First-principles data

Formula & Space group & Case & Functional & Remark & Isotropic hyperfine parameter a for ²⁷Al [MHz] & ²⁷Al dipolar hyperfine coupling b (A$_{∥}$ = a$_{iso}$ + 2b) [MHz] \\
\hline
aluminum nitride & - & Si$_{\mathrm{N}}$, charge 0, spin 1/2, about C1 symmetry, nucleus: Al with 3 N at 1.88 to 1.89 Å and 1 Si at 2.25 Å, 2.25 Å from the atom with the most spin & DD-PBE0 on HSE06 geometries & the isotropic part lacks core polarization & -14.6 & 0.44 \\
θ-alumina & - & F$_{\mathrm{O}}$, charge 0, spin 1/2, on the O site with 3 Al at a mean 1.79 Å, about Cs symmetry, nucleus: Al with 6 O at 1.87 to 2.00 Å, 3.35 Å from the atom with the most spin, mean of 2 alike & PBEsol on HSE06 geometries & this charge is never the stable one; the isotropic part lacks core polarization & 25.8 & 1.02 \\
β-Ga2O3 & C2/m & Al on Ga's site next to a vacancy of Ga, charge -1, spin 1, on the Ga site with 4 O at a mean 1.84 Å and the Ga site with 4 O at a mean 1.84 Å, about C2h symmetry, nucleus: Al with 6 O at 1.91 to 1.98 Å, part of the defect, 3.73 Å from the atom with the most spin & PBEsol on HSE06 geometries & the isotropic part lacks core polarization & -3.48 & 0.34 \\
α-quartz SiO2 & P3221 & Al on Si's site, charge 0, spin 1/2, about C1 symmetry, nucleus: Al with 4 O at 1.69 to 1.83 Å, part of the defect, 1.83 Å from the atom with the most spin & PBEsol on HSE06 geometries & HSE06, which gave the structure, may spread the hole too far; the isotropic part lacks core polarization & -21.9 & 0.30 \\
β-Si3N4 & P63/m & Al on Si's site, charge 0, spin 1/2, about Cs symmetry, nucleus: Al with 4 N at 1.81 to 1.91 Å, part of the defect, 1.91 Å from the atom with the most spin & r²SCAN on HSE06 geometries & the isotropic part lacks core polarization & -18.1 & 0.33 \\